Calculated properties

When the reaction CO2* → CO* + O* on Si-terminated PtSi(011) (axes b < a < c) is calculated with RPBE//rev-vdW-DF2, the activation energy from the adsorbed reactant is 0.31 eV and the E_TS − E(gas-phase reactant) is 0.31 eV.
When cyclo[C(CH2CH3)CH2CH2CHCH] adsorbed on Si-terminated NiSi2(111) is calculated with r2SCAN+rVV10//rev-vdW-DF2 (remark: the same calculation in rev-vdW-DF2 missed its lab check), the ΔE_f [CH4(g)/H2(g) reference] is 5.80 eV.